Task: estimate the r²SCAN+rVV10 result for BaSb$_2$S$_4$ in Cc, #9.
Answer: mean Bader effective charge Q$_B$ of Ba 1.52 e, mean Bader effective charge Q$_B$ of Sb 1.26 e and mean Bader effective charge Q$_B$ of S -1.01 e

Q: What does r²SCAN give for FrGdO2 in P63/mmc?
A: The mean Bader atomic volume of francium is 31.6 Å³, the mean Bader atomic volume of gadolinium is 15.4 Å³ and the mean Bader atomic volume of oxygen is 16.2 Å³.

Q: What does r²SCAN shifted to the HSE06 gap give for Gd2Cu(SO4)2(TeO3)2 in P-1?
A: The zero-frequency electronic refractive index is 1.78, the optical permittivity ε$_{opt}$ is 3.18, the index of refraction at 589 nm is 1.80, the birefringence in the long-wavelength limit is 0.083, the birefringence (λ = 589 nm) is 0.091 and the Abbe number V$_d$ is 55.

Q: What does r²SCAN give for IrV$_2$Ta in P4$_2$/mmc, #131?
A: The mean Bader effective charge Q$_B$ of Ta is 0.78 e, the mean Bader effective charge Q$_B$ of V is 0.80 e and the mean Bader effective charge Q$_B$ of Ir is -2.38 e.